Calculations on hexagonal Mg14NiZr [P-6m2] with r²SCAN yield a DOS(E_F) of 0.37 per eV per atom.

Calculations on orthorhombic AuBNb [Cmcm] with r²SCAN yield a DOS(E_F) of 0.32 per eV per atom.

With r²SCAN, we obtain for tetragonal Ga2MgRh2 [P4/mbm] a DOS(E_F) of 0.28 per eV per atom.

With r²SCAN, we obtain for orthorhombic Cu14GaZn [Amm2] a DOS(E_F) of 0.31 per eV per atom.

Calculations on antiperovskite AlCLu3 with r²SCAN yield a DOS(E_F) of 0.088 per eV per atom.

With r²SCAN, we obtain for Ti4NbFe [C2/m] a DOS(E_F) of 0.96 per eV per atom.

With r²SCAN, we obtain for orthorhombic CoPt3Y4 [Pmm2] a DOS(E_F) of 0.70 per eV per atom.

With r²SCAN, we obtain for cubic CNb3Zn3 [Fd-3m] a DOS(E_F) of 0.33 per eV per atom.

With r²SCAN, we obtain for Sc3Pt3Al2 [P63/mcm] a DOS(E_F) of 0.62 per eV per atom.

With r²SCAN, we obtain for tetragonal Co4Ge7U3 [I4/mmm] a DOS(E_F) of 0.72 per eV per atom.

With r2SCAN+U, we obtain for tetragonal BiO4U3 [P4/mmm] a DOS(E_F) of 0.37 per eV per atom.

With r²SCAN, we obtain for rhombohedral Ce3MnNa4S8 [R-3m] a DOS(E_F) of 0.85 per eV per atom.

Calculations on tetragonal As2Cu2Sr [I4/mmm] with r²SCAN yield a DOS(E_F) of 0.33 per eV per atom.

Calculations on monoclinic Ba2Ga3In [Cm] with r²SCAN yield a DOS(E_F) of 0.16 per eV per atom.

With r²SCAN, we obtain for trigonal CGa2NZr4 [P-3m1] a DOS(E_F) of 0.33 per eV per atom.

Calculations on orthorhombic ErGaPt [Pnma] with r²SCAN yield a DOS(E_F) of 0.46 per eV per atom.

Calculations on orthorhombic NiSiZr2 [Amm2] with r²SCAN yield a DOS(E_F) of 1.00 per eV per atom.

With r²SCAN, we obtain for orthorhombic Au2CaLa3 [Pmc21] a DOS(E_F) of 1.07 per eV per atom.

With r²SCAN, we obtain for Ca3Co2Ga9 [Immm] a DOS(E_F) of 0.34 per eV per atom.

Calculations on triclinic Cu7NiZn4 [P-1] with r²SCAN yield a DOS(E_F) of 0.32 per eV per atom.

With r2SCAN+rVV10, we obtain for cubic As3Sr4 [I-43d] a DOS(E_F) of 0.89 per eV per atom.

Calculations on tetragonal AuNi2Rh [P4/mmm] with r²SCAN yield a DOS(E_F) of 0.78 per eV per atom.

With r²SCAN, we obtain for tetragonal Pt3Pu2Si4Tc [P-4m2] a DOS(E_F) of 0.51 per eV per atom.

Calculations on hexagonal Al3AuCa2 [P63/mmc] with r²SCAN yield a DOS(E_F) of 0.29 per eV per atom.

With r²SCAN, we obtain for tetragonal Al2FeRh [I4/mmm] a DOS(E_F) of 0.23 per eV per atom.

Calculations on hexagonal Sc5Te3 [P63/mcm] with r²SCAN yield a DOS(E_F) of 0.55 per eV per atom.

Calculations on hexagonal Nb3RhSe6 [P6322] with r²SCAN yield a DOS(E_F) of 0.45 per eV per atom.

Calculations on Sc5Pd4Au [P4/mmm] with r²SCAN yield a DOS(E_F) of 0.67 per eV per atom.

With r²SCAN, we obtain for hexagonal RuS8V4 [P63/mmc] a DOS(E_F) of 0.24 per eV per atom.

Calculations on orthorhombic NiPd2Sr2 [Immm] with r²SCAN yield a DOS(E_F) of 0.43 per eV per atom.

With r²SCAN, we obtain for Y2Sc2Si2O [I4/mmm] a DOS(E_F) of 0.37 per eV per atom.

With r²SCAN, we obtain for tetragonal BaGa3Ge [I4mm] a DOS(E_F) of 0.20 per eV per atom.